Simulation summary

We ran DFT-r2SCAN on ordered Mg₀.₇₅Cd₀.₂₅O (Cmmm) (at a pressure of 10 GPa) (remark: without LO-TO splitting) and found that its maximum zone-center phonon frequency (no LO-TO splitting) is 638 1/cm.
We ran PBEsol+D3+SOC on LuSbBr₆ (C2) and found that its directional harmonic mean hole mass ⟨1/mh*⟩⁻¹ is 1.744 m_e.
We ran r²SCAN+SOC on Ta₄W₂Ru₃ (P3̄m1) and found that its volume per atom is 16.0 Å3/atom.
We ran DFT-HSE06 on ordered Ca₀.₂Sr₀.₈ (R3̄m) and found that its heat of formation is 0.03 eV/atom.